DFT results

Compound, System, Theory, Remark, Result
α-cristobalite SiO2(101) with 4.9 Si-H per nm², "recoil ejection of SiH from the surface, kick along the outward normal to the group SiH as a whole, which has 3 Si-O bonds to the surface and whose Si lies 1.35 Å below the highest atom, 1.63 nm² cell at 0 K, one trajectory after a recoil of 23.13 eV", r²SCAN molecular dynamics, -, vertical displacement of SiH at 55.09 fs 3.51 angstrom; vertical displacement of SiH at 69.96 fs 4.01 angstrom; vertical displacement of SiH at 86.58 fs 4.51 angstrom
reaction Ni(cyclo[C(CHCH3)CHCHCHCH])* → Ni* + cyclo[C(CHCH3)CHCHCHCH]* on Ni/Si-terminated NiSi(111), -, harmonic transition-state theory on rev-vdW-DF2, this method missed its lab check on barriers; the saddle has no imaginary mode on a rigid slab; the surface itself rearranges; the saddle is mainly another motion than the bond's breaking, "200 °C forward rate constant, log10(k/s⁻¹) 1.8; 300 °C forward rate constant, log10(k/s⁻¹) 3.7; 400 °C forward rate constant, log10(k/s⁻¹) 5.0; log10 of the reverse reaction rate per site in s⁻¹ at unit coverages and 300 °C 7.5"
gas-phase reaction [Cu(OtBu)]2 → 2 Cu(OtBu), -, ωB97M(2)//PBE0-D3(BJ), not checked against measurements, dissociation enthalpy at 298 K 250.4 kJ mol⁻¹
wet-etch step in which aqueous HF2⁻ and NH4⁺ together break the W-O bond of the WO3 model WO2(OH)-OWO2OH, "via initial addition of the incoming ligand to the metal, 1 M etchant as a preformed complex, 3 added explicit waters", r²SCAN-D4/SMD//B3LYP-D4, "this method missed its lab check; the metal has fewer neighbors than in many solids, so may react far more easily than its film; the metal may hold too few waters; ωB97M-V's barriers on metals are below measured ones; forms with a further bridge, which can be much lower, were left out", activation free energy at 25 °C (largest rise from the reactants or any earlier minimum) 48.5 kJ mol⁻¹; log10 of the per-bond transition state theory rate in s⁻¹ at 25 °C with 1 M preformed etchant complex 4.3
the second transition state in the aqueous cleavage of the In-N bond of [In(OH)3-NH2]⁻ (a cluster model of InN in an alkali) by HF2⁻, "3 further explicit waters, etchant at 1 mol/L, a path on which the metal first binds the new group; at this point: In-F forms", ωB97M-V/SMD//B3LYP-D4, continuum solvation is poor at so high a charge, Wiberg bond index of the In–N bond to the leaving group 0.32; central In atomic charge (IAO) 1.53 e; IAO charge on the leaving N -0.81 e; bond order (Wiberg) of the nascent In–F bond 0.09
Ga2O3 (amorphous), "O atom (bonded to 3 Ga; 2.41 Å from the defect) at interstitial H (charge -1; as a hydroxyl; nearest metals Ga at 2.4 Å, Ga at 2.4 Å, Ga at 2.8 Å, Ga at 3.0 Å and Ga at 3.3 Å)", HSE06 on r²SCAN geometries, "such values missed their lab check; a learned potential made the glass; metals trap two of the electrons, and in HSE06 such forms are almost never as stable as charge +1; includes a lasting rearrangement of the glass", electric quadrupole coupling constant C_Q of the O-17 nucleus 6.29 MHz
"aqueous WO2(OH)-OWO2OH + H2O2 reaction (W–O cleaved, etchant O–O bond preserved, WO3 cluster model)", "1 M etchant, 3 more waters treated explicitly, bond from the metal to the incoming group forms first", ωB97M-V/SMD//B3LYP-D4, "this method missed its lab check; the change with temperature is unreliable; a lower path may exist; the metal has fewer neighbors than in many solids, so may react far more easily than its film; the metal may hold too few waters; ωB97M-V's barriers on metals are below measured ones; forms with a further bridge, which can be much lower, were left out", activation free energy at 80 °C (largest rise from the reactants or any earlier minimum) 67.7 kJ mol⁻¹; per-bond log10 TST rate (rate in s⁻¹) for 1 M etchant at T = 80 °C 2.9
the reaction IrCl(CO)3* + Al* → Ir(CO)3* + AlCl* on Al/Ir-terminated IrAl(110), -, RPBE//rev-vdW-DF2, "only an estimate, as no saddle converged; the top lies below the separated reactants or products", activation barrier from reactants adsorbed at infinite separation -0.09 eV
second transition state in the aqueous cleavage of the Si-C bond of Si(CH2SiH3)(OH)2-CH2SiH3 (a cluster model of SiC or SiCO) by OH⁻, "3 further explicit waters, etchant at 1 mol/L, associative path; at this point: Si-C breaks and H transfer", ωB97M-V/SMD//B3LYP-D4, -, Wiberg bond index of the Si–C bond to the leaving group 0.20; central Si atomic charge (IAO) 1.77 e; IAO charge on the leaving C -1.23 e
β-Si3N4 (0001) facet functionalized with NH2 at 6.0/nm² and NH at 6.0/nm², "Hf atom (in ClH7HfN3Si; bonded to 3 N, and to 4 N of the surface) of the adsorbed product of the step Hf-N-H* + SiH2Cl2 → Hf-N-SiH2Cl* + HCl (earlier: HfCl4 binds at N-H and loses Cl as HCl, then NH3 replaces the grafted group's Cl with NH2, releasing HCl (three times)), adsorption density 0.67 nm⁻²", r²SCAN ΔSCF on r²SCAN+rVV10 geometries, "its lab check passed, but had no case like this; its calibration, in a metal, may not carry over; the product may have lower forms; less sure for a transition metal in a compound", "Hf 4f7/2 core ionization energy (relative to the vacuum level of the surface with no adsorbate, calibrated using one experimental peak) 19.35 eV"
MeCpH adsorbed on Al/Sc-terminated Al3Sc(111), MeCpH: 1-methylcyclopentadiene, rev-vdW-DF2, this method missed its lab check, E_ads (negative if bound) -1.25 eV; formation energy relative to CH4(g) and H2(g) 5.22 eV
"2D SnSe (monolayer, SnS prototype)", "at +2% strain along the armchair axis with the other axis held, in a form with no polar shift, on the polar form's lattice", HSE06 on r²SCAN+rVV10 geometries, not checked against measurements, total energy minus that of the polar form 112.31 meV per 4-atom cell
the aqueous cleavage of the Si-O bond of SiF3-OGe(OH)3 (a cluster model of SiGe's oxide) by HF, "3 further explicit waters, etchant at 1 mol/L, associative path", LC-ωPBE-D3(BJ)/SMD//B3LYP-D4, this method missed its lab check, "relative Gibbs energy of the pre-reactive complex (25 °C, separated reactants as zero) 18.1 kJ mol⁻¹; Gibbs free energy of the first transition state (Si-F bond formation) relative to the separated reactants at 25 °C 35.0 kJ mol⁻¹; G_rel of the 1st intermediate (adduct, T = 25 °C, referenced to separated reactants) -7.2 kJ mol⁻¹; relative Gibbs energy of TS2 (Si-O formation and H transfer, 25 °C, separated reactants = 0) 16.8 kJ mol⁻¹; second-intermediate free energy referenced to the free reactants (adduct, 25 °C) -0.7 kJ mol⁻¹; Gibbs free energy change at 25 °C from the isolated reactants to the third transition state (transfer of hydrogen) -0.4 kJ mol⁻¹"
carbon-doped oxide (SiCOH) with two CH3 for every three Si (amorphous Si27C18O45H54 model), "one Kr atom, lowest-energy site in one cell, centered 2.77 Å from the nearest atom of the pristine glass, shortest contact Kr–H 2.90 Å", r²SCAN+rVV10, not checked against measurements; the glass is a bond-switching model, energy of solution from the gas phase (negative if energetically favourable) -0.27 eV; zero-point energy correction to the solution energy 0.01 eV
bare anatase TiO2(101), "ordered monolayer of the phosphonic acid C18H39O3P (R-PO(OH)2 → RPO3H* + H*, R = octadecyl, H* on a surface anion), 5.17 molecules per nm², 2 per cell", rev-vdW-DF2, "this kind of calculation missed its lab check; such tilts were far too large; protons moved, so the layer isn't quite the equation's product", tail tilt ⟨θ⟩ from the surface normal 26.5 °
reaction Ru(cod)(CO)3(g) + 8 O2(g) → Ru(s) + 8 CO2(g) + 3 CO(g) + 6 H2(g), "cod: 1,5-cyclooctadiene", ωB97M-V with measured sublimation enthalpies, this method missed its lab check, ΔH(298 K) of reaction -31.69 eV